bare Si0.5Ge0.5(100), with buckled dimers (p(2×2)), surface Si atom (bonded to Si and 2 Ge, and to Cl of the adsorbate; 0.6 Å below the adsorbate-free surface's top heavy atom) beside intact adsorbed AlCl3, coverage 0.82 per nm² / r²SCAN+rVV10 (remark: one random arrangement of the alloy) / length of the Si–Si bond: 2.35 Å / shortest Si–Ge bond length: 2.42 Å / longest Si–Ge bond length: 2.52 Å / surface–adsorbate Si–Cl bond length: 2.27 Å